[ωB97M-V/SMD//B3LYP-D4 with no outer waters] [Ni(C₂H₅O₇P₂)(H₂O)₄]− in water, octahedral, triplet, ligand bound by 2 phosphoryl O, protonated at alcohol O and phosphoryl O; ligand, in any protonation state: 1-hydroxyethane-1,1-diphosphonate: lowest Wiberg bond order from Ni to the ligand's phosphoryl O = 0.18, highest Wiberg bond order from Ni to the ligand's phosphoryl O = 0.21, lowest Ni–OH2 Wiberg bond index = 0.14, highest Wiberg bond index (WBI) between Ni and a coordinated water molecule = 0.17